wurtzite AlAs
functional: PET-OMat-S+D3(BJ) (machine-learned potential)
average lattice thermal conductivity at 300 K: 62.90 W/m-K
phonon thermal conductivity perpendicular to the c-axis at 300 K: 62.18 W/m-K
lattice contribution to the c-axis thermal conductivity at 300 K: 64.35 W/m-K
mean κ$_{lat}$ of the monoisotopic crystal at T = 300 K: 62.90 W/m-K
lab value: AlAs (F-43m): thermal conductivity = 84 W/(m K) (bulk, approximate value); AlAs (sphalerite, F-43m): thermal conductivity = 84 W/(m K) (300 K)

rhombohedral MgCN$_{2}$ in R-3m, +2% biaxial strain in the (11-20) plane
functional: r²SCAN
remark: doubtful: two programs disagree under PBEsol
average lattice thermal conductivity at 300 K: 21.82 W/m-K
lattice contribution to the c-axis thermal conductivity at 300 K: 27.18 W/m-K
mean κ$_{lat}$ of the monoisotopic crystal at T = 300 K: 22.60 W/m-K

GaAl2N3 in Immm, -0.8% uniaxial strain along [010]
functional: PET-MAD-S 1.6 (machine-learned potential)
average lattice thermal conductivity at 300 K: 20.85 W/m-K
mean κ$_{lat}$ of the monoisotopic crystal at T = 300 K: 21.00 W/m-K

monoclinic PbTiO$_{3}$ in P2$_{1}$/m
functional: r²SCAN
remark: doubtful
average lattice thermal conductivity at 300 K: 2.551 W/m-K
mean κ$_{lat}$ of the monoisotopic crystal at T = 300 K: 2.555 W/m-K
lab value: PbTiO3 (P4mm): thermal conductivity = 2 W/(m K) (single crystal)

cubic KNa$_{2}$Sb in Fm-3m, -1.6% biaxial strain in the (001) plane
functional: PET-MAD-S 1.6 (machine-learned potential)
average lattice thermal conductivity at 300 K: 1.754 W/m-K
phonon thermal conductivity perpendicular to the c-axis at 300 K: 1.782 W/m-K
lattice contribution to the c-axis thermal conductivity at 300 K: 1.698 W/m-K
mean κ$_{lat}$ of the monoisotopic crystal at T = 300 K: 1.758 W/m-K

GaAlAsSb in P3m1, at 2 GPa
functional: r²SCAN
average lattice thermal conductivity at 300 K: 37.18 W/m-K
phonon thermal conductivity perpendicular to the c-axis at 300 K: 41.27 W/m-K
lattice contribution to the c-axis thermal conductivity at 300 K: 29.00 W/m-K
mean κ$_{lat}$ of the monoisotopic crystal at T = 300 K: 38.04 W/m-K

NaLaTe2 in P-3m1
functional: r²SCAN
average lattice thermal conductivity at 300 K: 1.589 W/m-K
phonon thermal conductivity perpendicular to the c-axis at 300 K: 2.006 W/m-K
lattice contribution to the c-axis thermal conductivity at 300 K: 0.755 W/m-K
mean κ$_{lat}$ of the monoisotopic crystal at T = 300 K: 1.598 W/m-K

orthorhombic AlB$_{2}$N$_{3}$ in Imm2, at 2 GPa
functional: PET-OMAD-S (machine-learned potential)
average lattice thermal conductivity at 300 K: 137.8 W/m-K
mean κ$_{lat}$ of the monoisotopic crystal at T = 300 K: 145.5 W/m-K

MgAl$_{2}$O$_{4}$ spinel
functional: GGA-PBEsol
average lattice thermal conductivity at 300 K: 34.22 W/m-K
mean κ$_{lat}$ of the monoisotopic crystal at T = 300 K: 34.63 W/m-K
lab value: thermal conductivity = 0.15 W/(cm K), or 15 W/(m K) (spinel, single crystal, 298 K)

Zn3S2Se in Cmc21
functional: PET-OMat-S+D3(BJ) (machine-learned potential)
average lattice thermal conductivity at 300 K: 16.61 W/m-K
mean κ$_{lat}$ of the monoisotopic crystal at T = 300 K: 17.69 W/m-K

hexagonal LiNbO$_{2}$ in P6$_{3}$/mmc
functional: r²SCAN
average lattice thermal conductivity at 300 K: 23.18 W/m-K
phonon thermal conductivity perpendicular to the c-axis at 300 K: 31.57 W/m-K
lattice contribution to the c-axis thermal conductivity at 300 K: 6.414 W/m-K
mean κ$_{lat}$ of the monoisotopic crystal at T = 300 K: 23.60 W/m-K

trigonal KLiBe$_{2}$As$_{2}$ in P-3m1
functional: r²SCAN
remark: doubtful: two programs disagree under PBEsol
average lattice thermal conductivity at 300 K: 6.412 W/m-K
phonon thermal conductivity perpendicular to the c-axis at 300 K: 8.744 W/m-K
lattice contribution to the c-axis thermal conductivity at 300 K: 1.749 W/m-K
mean κ$_{lat}$ of the monoisotopic crystal at T = 300 K: 6.462 W/m-K